{"compound": "parallel WSe2 bilayer at 50% of the in-plane displacement from AbA BcB to AbA CaC", "system": "4 GPa out-of-plane compression, bottom-to-top site notation, anions capitalized", "method": "LDA", "remark": "not checked against measurements", "generalized stacking fault energy (enthalpy) relative to AbA BcB [meV per unit cell]": 47.13, "perpendicular distance between facing atomic planes of neighbouring layers [Å]": 2.876}
{"compound": "parallel bilayer of H-MoTe2 with its upper layer shifted 1/6 of the cell's long diagonal from AbA AbA stacking", "system": "under a vertical pressure of 8 GPa, sites lettered from the bottom, anions in capitals, AbA BcB is at 1/3", "method": "r²SCAN+rVV10", "remark": "not checked against measurements", "generalized stacking fault energy (enthalpy) relative to AbA BcB [meV per unit cell]": 258.69, "perpendicular distance between facing atomic planes of neighbouring layers [Å]": 3.283, "change in electrostatic potential from the bottom vacuum to the top vacuum [mV]": -32.0}
{"compound": "a parallel bilayer of MoS2 midway between AbA BcB and AbA CaC stacking", "system": "under a vertical pressure of 0.5 GPa, sites lettered from the bottom, anions in capitals", "method": "rev-vdW-DF2", "remark": "not checked against measurements; sensitive to the choice of valence shells", "generalized stacking fault energy (enthalpy) relative to AbA BcB [meV per unit cell]": 19.35, "perpendicular distance between facing atomic planes of neighbouring layers [Å]": 3.077}
{"compound": "a parallel bilayer of MoSe2 with its upper layer shifted 5/12 of the cell's long diagonal from AbA AbA stacking", "system": "under a vertical pressure of 8 GPa, sites lettered from the bottom, anions in capitals, AbA BcB is at 1/3", "method": "r²SCAN+rVV10", "remark": "not checked against measurements", "generalized stacking fault energy (enthalpy) relative to AbA BcB [meV per unit cell]": 33.86, "perpendicular distance between facing atomic planes of neighbouring layers [Å]": 2.759, "change in electrostatic potential from the bottom vacuum to the top vacuum [mV]": -84.5}
{"compound": "a parallel bilayer of WS2 midway between AbA BcB and AbA CaC stacking", "system": "under a vertical pressure of 0.5 GPa, sites lettered from the bottom, anions in capitals", "method": "rev-vdW-DF2", "remark": "not checked against measurements; sensitive to the choice of valence shells", "generalized stacking fault energy (enthalpy) relative to AbA BcB [meV per unit cell]": 18.36, "perpendicular distance between facing atomic planes of neighbouring layers [Å]": 3.100}